Calculated properties

RPBE predicts that hexagonal CrB₂ (#194) (at 8 GPa) has a density of states within about 0.4 eV of the Fermi energy of 0.369 states/eV per atom.
PBE gives an atomically thin sheet of BiNbSe₄ (-0.75% uniaxial strain in its plane, at right angles to a shortest lattice vector) a workfunction of 5.73 eV.
PW91 predicts that hexagonal WSi₂ (+2.4% biaxial strain in the (0001) plane) has an E_strain of 17.43 meV atom⁻¹ and a ⟨σ_∥⟩ (tension positive) of 8.108 GPa.
GW (G0W0@PBE) gives trigonal InGaAlP₃ (#156) a calculated VBM–CBM gap of 1.71 eV.
MACE-MPA-0+D3(BJ) (machine-learned potential) predicts that cubic In₄Sb₃P (#215) (+1.5% uniaxial strain along [110], other dimensions held) (remark: without LO-TO splitting) has a maximum zone-center phonon frequency (no LO-TO splitting) of 282 cm-1.
PBE predicts that tetragonal Ti₅SiN₈ (#82) has a calculated minimum direct energy gap of 1.282 eV.
PBE gives rhombohedral InAlO₃ (#155) a calculated minimum direct energy gap of 3.082 eV.
optB88-vdW predicts that SrPbTi2O6 (P4/mmm) (remark: doubtful) has a hole effective mass m_h* harmonically averaged over directions of 1.458 m₀.
PBEsol predicts that InGa2BN4 (Cm) (at 10 GPa) has a calculated VBM–CBM gap of 1.22 eV.
PBEsol gives tetragonal La₃Sc₃Tl₂C₂ (#115) (-1.5% biaxial strain in the (001) plane) a cell length a of 4.731 Å, a unit-cell edge length c of 9.902 Å, a theoretical density of 7.375 g/cm³, a mean nearest-neighbor separation of 2.541 Å, a minimum distance from Tl to its nearest neighbors of 3.216 Å and a longest Tl bond length in the first coordination shell of 3.644 Å.
PBEsol predicts that Lu₂CdS₄ thiospinel has a cell length a of 10.95 Å, a theoretical density of 5.970 g/cm³ and a mean nearest-neighbor separation of 2.563 Å. Measurements on it find a = 11.045 Å (spinel) and a density of 5.91 g/cm³ (spinel, calculated from lattice parameters).
GLLB-SC gives rhombohedral ZrSiC₂ (#160) (+4.5% biaxial strain in the (0001) plane) a calculated VBM–CBM gap of 2.44 eV.
PBE predicts that monoclinic Zr₂TiNiSi₄ (#6) (-1% uniaxial strain along [010]) has a longest Zr bond length in the first coordination shell of 3.488 Å and a mean transverse strain ε_trans of 0.362 %.
WC predicts that orthorhombic HfZr₂SiO₈ (#38) has a calculated VBM–CBM gap of 3.48 eV.
PET-OMAD-S+D3(BJ) (machine-learned potential) predicts that monoclinic In₂Al₂S₅O (#5) (-1% uniaxial strain along [100]) has an E_strain of 0.578 meV atom⁻¹ and a uniaxial stress (+ tensile, − compressive) of -1.060 GPa.
PBEsol predicts that tetragonal Ge₂SiN₄ (#122) has an average volume per atom of 10.7 Å^3/atom.
r²SCAN predicts that cubic AlGa₃P₄ (#215) (+2.4% biaxial strain in the (001) plane) has an average electron effective mass of 0.31 m₀.
r²SCAN gives trigonal Cd₃STe₂ (#156) a calculated VBM–CBM gap of 0.63 eV.
PBE gives orthorhombic SrIn₂S₄ (#66) (+3% shear strain between [010] and [100]) a hole effective mass m_h* harmonically averaged over directions of 0.936 m₀, an E_strain of 1.236 meV atom⁻¹ and a shearing stress of 0.497 GPa.
r²SCAN gives orthorhombic CdZn₃S₂Te₂ (#35) (+0.5% uniaxial strain along [001]) an average volume per atom of 25.3 Å^3/atom.
LDA gives hexagonal Cd₃BiPAs₂ (#187) a density of states within about 0.2 eV of the Fermi energy of 0.207 states/eV per atom.
PBE predicts that monoclinic Nb₂AsP (#8) (+1% uniaxial strain along [100]) has a longest Nb bond length in the first coordination shell of 2.647 Å and a mean transverse strain ε_trans of -0.252 %.
PBEsol+D3 gives monoclinic NaLiP₂Se₄ (#8) (on the lattice of NaLiAs2Se4) an average electron effective mass of 0.10 m₀.
PBE gives rhombohedral BiRuO₃ (#160) a density of states within about 0.2 eV of the Fermi energy of 0.502 states/eV per atom, a spin polarization near the Fermi level of -46.09 % and a maximum local spin moment of 0.694 μ_B.